Calculated properties

orthorhombic Mg3Y2Cu2 (space group Cmmm) by r2SCAN => unit-cell parameter a 4.276 Å, cell parameter along the b axis 20.66 Å, lattice parameter c 3.537 Å, ρ 4.015 g/cm^3, ⟨dNN⟩ 2.828 Å, average nearest-neighbor distance around Cu (CN = 9) 2.817 Å
monoclinic Sr4Bi2O (space group P21/m) by r2SCAN => unit-cell parameter a 7.067 Å, cell parameter along the b axis 7.401 Å, lattice parameter c 9.900 Å
rhombohedral GaAl5PAs5 (space group R3) by r2SCAN => unit-cell parameter a 6.890 Å, lattice parameter c 19.64 Å
monoclinic MgCdZn2O4 (space group P2/m), Cd-site Al, 1 in every 4 substituted by r2SCAN => unit-cell parameter a 5.277 Å, cell parameter along the b axis 3.127 Å, lattice parameter c 5.318 Å, doped-site bond distance d_avg, averaged over the 6 nearest neighbours 1.957 Å, ΔV/V (per-atom volumes) -0.916 %
orthorhombic SnGeO4 (space group Cmmm), Sn-site Al, 25% Al-doped by r2SCAN => unit-cell parameter a 6.363 Å, cell parameter along the b axis 6.514 Å, lattice parameter c 2.992 Å, doped-site bond distance d_avg, averaged over the 6 nearest neighbours 1.928 Å, ΔV/V (per-atom volumes) -3.119 %
tetragonal PdAsO4 (space group I41md) by r2SCAN => unit-cell parameter a 6.506 Å, lattice parameter c 5.964 Å, ρ 6.456 g/cm^3, ⟨dNN⟩ 1.849 Å, minimum interatomic distance 1.804 Å
Ta2SnO6 (space group C2/c), V substituting for Sn, 1 in 4 by HSE06 => unit-cell parameter a 17.29 Å, cell parameter along the b axis 4.861 Å, lattice parameter c 5.567 Å, doped-site bond distance d_avg, averaged over the 4 nearest neighbours 2.056 Å, ΔV/V (per-atom volumes) -0.070 %
BaPdS2 (space group Cmcm), O substituting for S, 1 in 16 by r2SCAN => unit-cell parameter a 6.803 Å, cell parameter along the b axis 10.57 Å, lattice parameter c 5.675 Å, doped-site bond distance d_avg, averaged over the 2 nearest neighbours 2.087 Å, ΔV/V (per-atom volumes) -1.243 %
Ag4Cu, (001) surface slab, ~11 Å thick ({103} of the parent tetragonal lattice) by PBEsol => unit-cell parameter a 2.875 Å, cell parameter along the b axis 9.498 Å, ⟨dNN⟩ 2.667 Å, separation of the outermost nuclei along the surface normal 10.04 Å
cubic WMnFe4 (space group F-43m), W-site Bi, 1 in every 4 substituted by r2SCAN => unit-cell parameter a 6.786 Å, doped-site bond distance d_avg, averaged over the 16 nearest neighbours 2.900 Å, ΔV/V (per-atom volumes) 3.262 %
tetragonal Co2Ni3Si10 (space group I4/mmm), Si-site Ge (site 1 of 3), 10% Ge-doped by r2SCAN => unit-cell parameter a 3.794 Å, lattice parameter c 26.88 Å, doped-site bond distance d_avg, averaged over the 10 nearest neighbours 2.567 Å, ΔV/V (per-atom volumes) 1.702 %
orthorhombic Cu5In (space group Cmmm) by r2SCAN => unit-cell parameter a 3.793 Å, cell parameter along the b axis 10.91 Å, lattice parameter c 3.782 Å, ρ 9.182 g/cm^3, ⟨dNN⟩ 2.563 Å, minimum interatomic distance 2.503 Å
c-zirconium(IV) nitride, Zr-site Ru, 1 in every 12 substituted by r2SCAN => unit-cell parameter a 6.774 Å, doped-site bond distance d_avg, averaged over the 8 nearest neighbours 2.323 Å, ΔV/V (per-atom volumes) -0.159 %
Al6PAsSb4 (space group P1), Sn substituting for Al (site 6 of 6), 1 in 24 by r2SCAN => unit-cell parameter a 4.266 Å, cell parameter along the b axis 8.476 Å, lattice parameter c 9.431 Å, doped-site bond distance d_avg, averaged over the 4 nearest neighbours 2.748 Å, ΔV/V (per-atom volumes) 1.202 %
tetragonal Pd9CuBi2 (space group P4/mmm), Pd-site Ni (site 4 of 4), 1 in every 18 substituted by PBEsol => unit-cell parameter a 3.995 Å, lattice parameter c 11.76 Å, doped-site bond distance d_avg, averaged over the 12 nearest neighbours 2.749 Å, ΔV/V (per-atom volumes) -0.993 %
cubic WCrFeAl (space group F-43m), Al-site Si, 1 in every 8 substituted by r2SCAN (remark: doubtful: the cells may be in different spin or electronic states, so their differences needn't come from the stated change) => unit-cell parameter a 5.886 Å, doped-site bond distance d_avg, averaged over the 8 nearest neighbours 2.510 Å, ΔV/V (per-atom volumes) -0.243 %
Sr2Pd4Zn3Al (space group P-4m2), Tl substituting for Al, 1 in 4 by r2SCAN => unit-cell parameter a 4.350 Å, lattice parameter c 10.53 Å, doped-site bond distance d_avg, averaged over the 4 nearest neighbours 2.741 Å, ΔV/V (per-atom volumes) 1.309 %
rhombohedral PbSnSeTe (space group R-3m), Te-site S (next to 6 Sn), 1 in every 8 substituted by r2SCAN (remark: doubtful: the cells may differ in a second way, such as a distortion that only some of them made, so their differences needn't come from the stated change) => unit-cell parameter a 4.451 Å, lattice parameter c 43.19 Å, doped-site bond distance d_avg, averaged over the 6 nearest neighbours 3.097 Å, ΔV/V (per-atom volumes) 0.511 %
MoSi2-type Au2Al (space group I4/mmm), Fe substituting for Al, 1 in 9 by r2SCAN => unit-cell parameter a 3.319 Å, lattice parameter c 8.899 Å, doped-site bond distance d_avg, averaged over the 14 nearest neighbours 2.935 Å, ΔV/V (per-atom volumes) -0.240 %
tetragonal Pd5Au2Cu (space group I4/mmm), Au-site Pt, 12.5% Pt-doped by r2SCAN => unit-cell parameter a 5.513 Å, lattice parameter c 7.958 Å, doped-site bond distance d_avg, averaged over the 12 nearest neighbours 2.754 Å, ΔV/V (per-atom volumes) -0.484 %
trigonal palladium silicide (space group P31m), Si-site Sn (site 2 of 2), 1 in every 9 substituted by PBEsol => unit-cell parameter a 6.572 Å, lattice parameter c 3.413 Å, doped-site bond distance d_avg, averaged over the 9 nearest neighbours 2.704 Å, ΔV/V (per-atom volumes) 2.273 %
triclinic Si7C4Ge3 (space group P1), C-site B (site 1 of 4), 1 in every 8 substituted by PBEsol => unit-cell parameter a 3.268 Å, cell parameter along the b axis 4.887 Å, lattice parameter c 12.71 Å, doped-site bond distance d_avg, averaged over the 4 nearest neighbours 1.965 Å, ΔV/V (per-atom volumes) 1.204 %
orthorhombic Cu3VS2Te2 (space group Cmm2) by r2SCAN => unit-cell parameter a 7.798 Å, cell parameter along the b axis 8.200 Å, lattice parameter c 5.619 Å, ρ 5.184 g/cm^3, ⟨dNN⟩ 2.323 Å, average nearest-neighbor distance around Te (CN = 4) 2.565 Å
orthorhombic LaRh2P2 (space group Cmme), La-site Hf, 1 in every 6 substituted by r2SCAN => unit-cell parameter a 5.913 Å, cell parameter along the b axis 5.904 Å, lattice parameter c 9.515 Å, doped-site bond distance d_avg, averaged over the 17 nearest neighbours 3.129 Å, ΔV/V (per-atom volumes) -2.064 %